First-principles data

amorphous HfAl2O5, one Ne atom, at one cell's lowest site, centred 2.3 Å from the nearest atom of the undisturbed glass, closest contact Ne to O 2.46 Å by rev-vdW-DF2 on r²SCAN+rVV10 geometries (remark: not checked against measurements; a learned potential made the glass) -> solution energy (from the free gas, negative if bound) 0.65 eV
bare Cu(111), C atom (bonded to H, C and Co, and to 3 Cu of the surface) of intact adsorbed dicobalt hexacarbonyl tert-butylacetylene, coverage 0.67 per nm² by r²SCAN+rVV10 (remark: partly dissociated, with a bond stretched by over 18%) -> bond length C-H 1.11 Å, bond length C-C 1.43 Å, bond length C-Co 2.17 Å, shortest bond length C-Cu (to the surface) 2.08 Å, longest bond length C-Cu (to the surface) 2.37 Å, height above the adsorbate-free surface's top heavy atom 1.7 Å
amorphous In-Ga-Zn oxide (In:Ga:Zn = 5:1:3), Zn atom (bonded to 4 O; 3.91 Å from the defect) at an O vacancy (charge +2; the missing O was bonded to 1 In and 3 Zn; nearest metals Zn at 2.2 Å, In at 2.2 Å, Zn at 2.3 Å, Zn at 2.3 Å and In at 2.8 Å) by r2SCAN (remark: such values missed their lab check; a learned potential made the glass) -> quadrupole coupling C_Q of ⁶⁷Zn -21.1 MHz, field-gradient asymmetry η 0.70
rutile GeO2 (P4_2/mnm), Cr replacing Ge (Cr_Ge), charge 0, spin 1, about D2h symmetry, nucleus: Cr with 6 O at 1.89 to 1.90 Å, part of the defect and with the most spin by r²SCAN on HSE06 geometries (remark: not checked against measurements) -> quadrupole coupling eQVzz/h of ⁵³Cr 36.3 MHz
vacancy-compensated Sr-doped Pca2₁ ZrO2, Sr on 6.25% of cation sites and vacancies on 3.12% of O sites, (111) film at 0% biaxial strain, one quasi-random Zr30Sr2O62 cell, uniform polarization reversal with oxygen crossing the cation planes, through Pbcm by r²SCAN+rVV10 -> volume per cation site (at the transition state) 34.02 Å³, calculated band gap (at the transition state) 3.8 eV
monoclinic HfO2 (P2_1/c), Ca replacing Hf adjacent to C replacing O (Ca_Hf–C_O), in its lowest form at each charge by r2SCAN (remark: not checked against measurements) -> relaxation volume (charge 0) 11.3 Å³
hexagonal GaN, B replacing Ga adjacent to B replacing Ga (B_Ga–B_Ga), charge +1, C1 symmetry, local vibrational mode: the 6th highest of 13 found about its light atoms by r2SCAN (remark: further local modes may be missing; may lie within the host's longitudinal optical band) -> share of the mode's kinetic energy (on the defect's B with the shorter distance to its nearest N) 0.48, share of the mode's kinetic energy (on an N 1.53 Å from the defect's B) 0.12, share of the mode's kinetic energy (on an N 1.52 Å from the defect's B, the higher in share of 2 such) 0.10, share of the mode's kinetic energy (on an N 1.52 Å from the defect's B, the lower in share of 2 such) 0.09, share of the mode's kinetic energy (on the defect's B with the longer distance to its nearest N) 0.03, share of the mode's kinetic energy (on an N 1.66 Å from the defect's B) 0.02
second intermediate in the aqueous cleavage of the Si-F bond of Si(OH)3-F by water, 4 further explicit waters, in pure water, associative path; at this point: adduct by ωB97M-V/SMD//B3LYP-D4 -> Si-F Wiberg bond order (bond to the leaving group) 0.48, intrinsic atomic orbital charge on the central Si 1.92 e, intrinsic atomic orbital charge on the leaving F -0.66 e
Si-I, Na interstitial adjacent to a substitutional Au impurity (Na_i–Au_Si), charge -2, atom: Si with 3 Si at 2.32 to 2.40 Å, 1 Au at 2.44 Å and 1 Na at 2.76 Å, 2.4 Å from the defect by r²SCAN ΔSCF (remark: such values missed their lab check; one k-point can split like atoms by about 0.3 eV; the frozen core may make Si's shifts 10 to 20% too large) -> core-level Si 2p binding-energy shift (relative to the perfect crystal) -1.18 eV, initial-state part of the Si 2p shift (relative to the perfect crystal) -1.12 eV, final-state (screening) part of the Si 2p shift (relative to the perfect crystal) -0.06 eV
OH-terminated α-cristobalite SiO2(101) bearing 4.9 single Si–OH groups per square nanometer, C atom (in C10H10ClHf; bonded to H, 2 C and Hf; one of 10 alike) of the adsorbed product of the step O-H* + HfCp2Cl2 → O-Hf(C5H5)2Cl* + HCl, coverage 0.61 per nm² by PBEsol ΔSCF on r²SCAN+rVV10 geometries (remark: not checked against measurements; the product may have lower forms) -> core-level C 1s binding-energy shift (relative to C bonded to H, 2 C and Hf in gaseous HfCp2Cl2) 0.00 eV
a free-standing (001) film of 6 cation layers cut from monoclinic (P21/c) ZrO2, 2×1 cell, bare, doped with 1 Hf for Zr per 54 Å² cell, dopants in the second cation layer by LDA on r²SCAN+rVV10 geometries (remark: not checked against measurements) -> solution energy (taking up monoclinic HfO2 and giving off monoclinic ZrO2) 0.007 eV per Hf, change on doping in the vacuum-level step (face near the dopants minus far face) 0.02 eV
Ti (P6_3/mmc), (11-29) facet, unreconstructed, vicinal to (0001) by r²SCAN+rVV10 on rescaled PBEsol geometries (remark: not checked against measurements; run without spin, though a magnetic state lies lower) -> work function 3.8 eV [expt.: Ti (hcp, P63/mmc): work function 4.33 eV]